First-principles data

Q: What does DFT (r2SCAN) give for perovskite-type NbO3Rb (space group Amm2, orthorhombic)?
A: The cubic lattice constant a0 from the r²SCAN meta-GGA is 4.04 angstrom, the lowest polar phonon frequency (r2SCAN) is -272 cm⁻¹, negative if imaginary, the largest ferroelectric well depth ΔE in r2SCAN is 116.3 meV per formula unit, the electric polarization P at the potential-well minimum calculated with the r2SCAN meta-GGA is 69.1 μC/cm² and the r2SCAN effective charge Z* of the polar mode is 12.24 e.